Computed values

[PBE0-D3(BJ)//ωB97X-D3(BJ)] the gas-phase protolysis Rh(C2H4)2(acac) + HCl → Rh(C2H4)2Cl + Hacac, Hacac: acetylacetone (enol), acac: acetylacetonate (remark: the same calculation in ωB97M-V missed its lab check on activation energies; the saddle lies below the separated products): ΔH‡(298 K) relative to separated reactants on the singlet surface = 15.9 kJ mol⁻¹
[r²SCAN-D4//PBE0-D3(BJ)] gas-phase reaction Zr(nPr)Cl3 → ZrHCl3 + propene (remark: not checked against measurements; the saddle lies below the separated products): single-step barrier height in enthalpy at 298 K = 104.8 kJ mol⁻¹